With r2SCAN+D3(BJ)-ATM, we obtain for α-AuO<sub>2</sub>F<sub>6</sub> a highest spin magnetic moment among all atomic sites of 0.342 μ_B.
Calculations on Sr<sub>2</sub>LaRu<sub>3</sub>O<sub>9</sub> in P-3m1, No. 164 with HSE06 hybrid DFT yield a highest spin magnetic moment among all atomic sites of 1.177 μ_B.
Calculations on Mn<sub>3</sub>ZnS<sub>2</sub>Te<sub>2</sub> in R3m, No. 160 (with the lattice vectors of Cd<sub>3</sub>ZnS<sub>2</sub>Te<sub>2</sub>) with HSE06 hybrid DFT yield a highest spin magnetic moment among all atomic sites of 4.662 μ_B.
With HSE06 hybrid DFT, we obtain for SrRhF<sub>6</sub> in R-3, No. 148 (remark: doubtful: it relaxed to a cell whose proportions differ from the given one's by over 8%) a highest spin magnetic moment among all atomic sites of 0.689 μ_B.